Simulation summary

When a Mn-on-Si substitution in zinc-blende Si$_{0.5}$Ge$_{0.5}$ (ordered compound, not a random alloy, M$_{tot}$(q = +1) = 2 μB, M$_{tot}$(q = 0) = 3 μB) is calculated with HSE (remark: may be a broken-symmetry spin state; the carrier changes its orbital on the way; such barriers missed their lab check, and real ones can be far lower), the classical capture barrier from the configuration-coordinate curves (hole capture at charge 0) is 0.00 eV and the Marcus capture barrier (hole capture at charge 0) is 0.00 eV.
Experimentally, ZrSi2 (Cmcm) has a work function of 3.8 eV (298 K). When the (111) facet of orthorhombic ZrSi$_2$ in Cmcm (outer planes as cut: Si/Si2/Si/Zr at depths of 0.0/0.8/1.6/1.7 Å, axes: 3.7 × 14.8 × 3.7 Å) is calculated with r2SCAN+rVV10//rev-vdW-DF2 (remark: not checked against measurements), the work function is 4.90 eV.